Simulation summary

r²SCAN+SOC gives Mg2NbPd3 (P4/mmm) a formation energy from the elements of -0.55 eV per atom.

SCAN gives Lu2H2ClI3 (P3m1) (remark: doubtful: it includes the strain energy of another functional's geometry) a formation energy from the elements of -1.48 eV per atom.

LDA gives KAlO2 (P63/mmc) a formation energy from the elements of -2.74 eV per atom. Experimentally, KAlO2 (Pbca) has a formation enthalpy of -1141 kJ/mol (298 K).

r²SCAN predicts that MgIr2In (P4/mmm) has a formation energy from the elements of -0.31 eV per atom.

r²SCAN-L gives AlAgCu4 (F-43m) a formation energy from the elements of 0.01 eV per atom.

r²SCAN+D3(BJ)-ATM gives ScLu2AlO6 (C2/m) a formation energy from the elements of -3.68 eV per atom.

PBEsol predicts that KBaLaWO6 (F-43m) has a formation energy from the elements of -2.76 eV per atom.

optPBE-vdW predicts that Pt3S2Se2Te2 (Cm) (remark: doubtful: it relaxed to a cell whose proportions differ from the given one's by over 8%) has a formation energy from the elements of -0.37 eV per atom.

PET-OMAD-S (machine-learned potential) predicts that GaAl4As3P2 (R3m) has a formation energy from the elements of -0.45 eV per atom.

vdW-DF3-opt1 gives Pd2LiCd5 (Cmmm) a formation energy from the elements of -0.31 eV per atom.

LDA predicts that LiScTe2 (P-3m1) (remark: doubtful: it includes the strain energy of another functional's geometry) has a formation energy from the elements of -1.22 eV per atom.

r²SCAN gives Cu4Sn2Se3STe2 (P1) a formation energy from the elements of -0.28 eV per atom.

RPA@r²SCAN gives Sc2GaN3 (P3m1) a formation energy from the elements of -1.27 eV per atom.

PBEsol gives Sr2Mg2HfScPd4 (C222) a formation energy from the elements of -0.52 eV per atom.

r²SCAN predicts that PbSbO2I (P21/m) has a formation energy from the elements of -1.26 eV per atom.

PBEsol gives BeSn2ZnTe4 (C2/m) a formation energy from the elements of -0.13 eV per atom.

vdW-DF2 predicts that Mg2HgZnTeS3 (Cm) has a formation energy from the elements of -0.98 eV per atom.

PET-OMAD-S (machine-learned potential) gives SrRu2BGe2 (P4/mmm) a formation energy from the elements of -0.48 eV per atom.

r²SCAN predicts that TiNiPd2 (P4/mmm) has a formation energy from the elements of -0.55 eV per atom.

SCAN gives Mg2Ga2O5 (R3m) (remark: doubtful: it includes the strain energy of another functional's geometry) a formation energy from the elements of -2.45 eV per atom.

PBEsol predicts that Cu2HgGeSe2Te2 (Fmm2) has a formation energy from the elements of -0.14 eV per atom.

HSE06+D3(BJ) gives HfSn2Se6 (C2/m) (remark: doubtful: it includes the strain energy of another functional's geometry) a formation energy from the elements of -0.76 eV per atom.

HSE06 gives Ba2Ca2BiTe2Br (I4/mmm) a formation energy from the elements of -1.69 eV per atom.

PET-OMat-S (machine-learned potential) gives Cs2LiScCl6 (P-3m1) a formation energy from the elements of -2.25 eV per atom.

PET-OMat-S (machine-learned potential) gives Ta4RhAu3 (I4/mmm) a formation energy from the elements of -0.16 eV per atom.

SevenNet-l3i5+D3(BJ) (machine-learned potential) predicts that Ta2S5 (C2/c) has a formation energy from the elements of -0.89 eV per atom.

SevenNet-l3i5 (machine-learned potential) gives RhCo5 (P4/mmm) a formation energy from the elements of 0.00 eV per atom.

LDA predicts that InGa2AlAs4 (R3m) has a formation energy from the elements of -0.32 eV per atom.

PET-OMat-S (machine-learned potential) predicts that Hf3ZrC2N2 (Cmmm) has a formation energy from the elements of -1.46 eV per atom.

PBEsol predicts that LiCuTe (F-43m) has a formation energy from the elements of -0.46 eV per atom.

PET-OMat-S (machine-learned potential) gives Ni2Au (I4/mmm) a formation energy from the elements of 0.10 eV per atom.

r²SCAN+rVV10 gives Hf2FeRh (P4/mmm) (remark: doubtful: it includes the strain energy of another functional's geometry) a formation energy from the elements of -0.56 eV per atom.